Calculated properties

Crystal	Symmetry	System	Theory	Remark	Result	observed
Ta4AlGeC2	P-6m2	-	PET-OMat-S (machine-learned potential)	-	average volume per atom 14 Å^3/atom	-
hexagonal InAs (indium monoarsenide)	P6₃/mmc	-	LDA (VWN)	-	N(E) within ~0.2 eV of EF 0.405 states/eV per atom; mean carrier speed at the Fermi energy 7.780 10⁵ m/s	-
monoclinic PtNi₅	P2/m	-	EAM (force field)	-	average volume per atom 11 Å^3/atom	-
orthorhombic Li₂Sn₂O₅	Ccc2	under uniaxial strain of +1% in the [010] direction	rigid-ion Morse (force field)	-	strain energy 0.223 meV atom⁻¹; uniaxial stress (tension positive) 0.467 GPa	-
In4Se3S	P3m1	-	r²SCAN+D3(BJ)	-	average volume per atom 29 Å^3/atom	-
trigonal LaAlY₂O₆	P3m1	-	PBE	-	density 5.476 g/cm³; average nearest-neighbor distance ⟨dNN⟩ 2.195 Å; a-axis lattice constant 3.646 Å; c lattice constant 11.58 Å; average distance from the Al site to its 4 nearest neighbors 2.053 Å	-
hexagonal BP (boron monophosphide)	P6₃mc	P = 10 GPa	LDA	-	lowest zone-center optical phonon frequency (negative if imaginary) 208.6 cm⁻¹; one-third of the trace of the high-frequency dielectric tensor 9.120	BP (zinc-blende, F-43m) at ambient pressure: electronic permittivity 8.2
trigonal In₂AlP₂As	P3m1	-	PBE0@PBE	-	theoretical direct band gap 1.839 eV	-
orthorhombic H₂HgSiO₄	Pmc2₁	-	MACE-MPA-0 (machine-learned potential)	without LO-TO splitting	top zone-centre optical mode 3156 cm⁻¹	-
monoclinic InGa₂AlO₆	Cm	-	MACE-MPA-0 (machine-learned potential)	-	average volume per atom 12 Å^3/atom	-
orthorhombic Zn₃S₂Se	Imm2	under biaxial strain of -2% in the (010) plane	PBEsol	without LO-TO splitting	top zone-centre optical mode 334 cm⁻¹	-
LaYAl2O6	R32	-2.4% biaxial strain in the (0001) plane	MACE-MPA-0 (machine-learned potential)	-	strain energy 18.00 meV atom⁻¹; average in-plane stress (tensile positive) -11.45 GPa	-
AlB5N6	P3m1	-	GW (G0W0 from PBE)	-	theoretical energy band gap 4.8 eV	-
trigonal Ta₃VC₂N₂	P3m1	-	PET-OMAD-S (machine-learned potential)	-	heat of formation -0.8 eV per atom	-
orthorhombic CaIn₂Al₂	Imm2	-	PET-OMat-S (machine-learned potential)	doubtful: it relaxed to a cell whose proportions differ from the given one's by over 8%	average volume per atom 25 Å^3/atom	-
NbW2MoSe8	Pmm2	+2% uniaxial strain along [001]	LDA	doubtful: the average over energy may be far from the value at the Fermi level itself, and can even change the other way	N(E) within ~0.4 eV of EF 0.270 states/eV per atom	-